Simulation summary

## α-quartz silicon dioxide, pair made of Ga substituting for Si and an interstitial H atom, charge -1, spin 1/2, about C1 symmetry, nucleus: O with 1 Si at 1.59 Å, 1 H at 1.66 Å and 1 Ga at 1.93 Å, 1.93 Å from the atom with the most spin
r2SCAN on HSE06 geometries results
remark: this charge is never the stable one; in a test radical the isotropic part was over 25% off the all-electron value
a_iso(¹⁷O): -77.3 MHz
¹⁷O dipolar hyperfine coupling T (A∥ = a_iso + 2T): -12.9 MHz